DFT results

## Si dangling bond (backed by three N) with added Cl near the interface of SiO2 on Si3N4 (model 2), 2.3 Å into the a-Si₃N₄ from interface 1
DFT-HSE06 results
remark: one site in one model; the site was built around H, so may be tight; a lower structure may be missing; not checked against measurements
Eb(Cl) at constant q = 0 (vs. free Cl atom, Eb > 0 means bound): 4.19 eV
Eb(Cl) at EF = EV of a-Si₃N₄ (vs. free Cl atom, Eb > 0 means bound): 2.80 eV
dissociation energy for release of a free Cl atom, EF at midgap of a-Si₃N₄: 4.19 eV
Eb(Cl) at EF = EC of a-Si₃N₄ (vs. free Cl atom, Eb > 0 means bound): 2.43 eV